Simulation summary

When SmCeN₂ (space group R3̄m) is calculated with r²SCAN, the CIE L* is 58, the a* coordinate in CIELAB color space is 9, the CIELAB b* (+ yellow, − blue) is 4 and the C* value in CIELAB color space is 10. We ran r2SCAN+U on Mn2V3Sb(PO4)6 (space group P1) and found that its average volume per atom is 12.5 A^3/atom.